Computed values

When In2GaAlO6 in Cm is calculated with GGA-PBEsol, the min. optical phonon freq. at Γ (imag. as negative) is 68.97 1/cm, the average ε∞ is 4.387 and the direction-averaged n(0) is 2.094.
When Ta6FeBi2 in P-62m is calculated with HSE, the min. optical phonon freq. at Γ (imag. as negative) is -32.73 1/cm.